DFT results

crystal & case & functional & remark & result \\
\hline
non-crystalline InGaZnO4 formed by cooling at 270 kelvin per picosecond & In atom (bonded to 5 O; 3.19 Å from the defect) at interstitial H (charge -1; as a hydroxyl; nearest metals Zn at 2.5 Å, In at 2.5 Å, In at 2.7 Å, Zn at 2.7 Å and Zn at 2.8 Å) & r2SCAN & such values missed their lab check, which had only other elements; a learned potential made the glass; the structure isn't a minimum in HSE06; it may ionize in a larger cell; metals trap two of the electrons, and in HSE06 such forms are almost never as stable as charge +1; includes a lasting rearrangement of the glass & C_Q(¹¹⁵In) 293 MHz; EFG asymmetry parameter η 0.06 \\
noncrystalline SiO2 surface with 4.1 OH per 100 Å² & etch step (*O)3Si(OH) + H2O(g) + H2O(g) → (*O)2Si(OH)2 + *OH + H2O(g) (H2O breaking the Si-O back bond, with a second H2O as the proton's relay), four-coordinate Si site, Si-O = 1.60/1.63/1.64/1.64 Å in the initial state, 1.64 Å bond dissociates, 1.45 nm² periodic cell & r2SCAN+rVV10 & one patch of a glass that a learned potential made; one site of one small amorphous model; the surface is metastable, as it has a lower form & E_HOMO (slab, before reaction, vs. vacuum) -8.14 eV; E_LUMO (slab, before reaction, vs. vacuum) -1.93 eV; change in surface-normal dipole per cell at the TS vs. the pre-reaction surface (outward positive) 0.24 e Å \\
(010)-oriented monoclinic HfO2 between (110)-oriented tungsten electrodes with an additional 5.6 oxygen atoms per square nanometre & W atom (bonded to 2 O at 2.08 to 2.09 Å and 9 W at 2.70 to 3.23 Å; bonded to the added O; in the electrode's outer plane) at interstitial O (1.5 Å into the monoclinic HfO2(010) from the electrode's outer plane) in a stack & LAK ΔSCF on r2SCAN geometries & atoms' shifts narrowly missed their lab check; one small model of the interface & binding energy of the tungsten 4f7/2 core level from the Fermi energy, calibrated using one experimental line 31.41 eV; W 4f BE shift vs. the mean BE inside the defect-free electrode 0.25 eV \\
reaction Cu(hfac)(vtms)* → Cu(hfac)* + vtms* on Al-terminated θ-CuAl2(001) precovered with 5.5 CH3 per nm² & 1.83 nm² cell, hfac: hexafluoroacetylacetonate, vtms: vinyltrimethylsilane, SiC5H12 & RPBE//rev-vdW-DF2 & the saddle has no imaginary mode on a rigid slab; the surface itself rearranges; the layer rearranges into a higher form than its reference, and a lower one may exist; further bonds break past the saddle & energy of the activated complex relative to the reactant in the gas phase 2.12 eV \\
CH3CHNCH3/Ru(10-11) & - & optB88-vdW//rev-vdW-DF2 & the same calculation in rev-vdW-DF2 missed its lab check on binding energies & harmonic Gibbs free energy of adsorption at 10 Pa and 200 °C -0.78 eV; harmonic Gibbs free energy of adsorption at 10 Pa and 300 °C -0.49 eV; harmonic Gibbs free energy of adsorption at 10 Pa and 400 °C -0.20 eV \\
baddeleyite-type HfO2 & interstitial B atom (B_i), total magnetic moment 1 μB for q = +2 and 0 μB for q = +1, metastable configuration at q = +2 & r2SCAN & one charge is never the lowest (negative U); such values missed their lab check & PL band width W(0 K) for electron capture by the +2 state 0.54 eV \\
perovskite modification of LaScO3 & P21/m film in (001) orientation, strained -1% along both in-plane directions, a ≤ b in the pseudocubic basis & r2SCAN+rVV10 & this method missed its lab check; r2SCAN+rVV10 missed a lab check of how strain shifts anatase's soft mode & soft-mode frequency ωs in the a direction 166 cm⁻¹; soft-mode frequency (E ∥ b) 146 cm⁻¹; soft phonon frequency for polarization along c 166 cm⁻¹; proportion of the ionic dielectric response along a arising from the soft phonon 0.20; relative weight of the soft mode in the phonon part of the permittivity (E ∥ b) 0.56; soft-mode fraction of the ionic dielectric constant along c 0.36 \\
bare W(110) slab & tetrakis(dimethylamido)molybdenum adsorbed on a full inhibitor layer of butanethiol (bound by BuSH → C4H9* + S* + ½ H2; 2.7 per nm²), slab cell with a surface area of 1.48 nm² & r2SCAN+rVV10 & not checked against measurements & molecular adsorption energy, E(surface + molecule) − E(surface) − E(molecule) -0.97 eV \\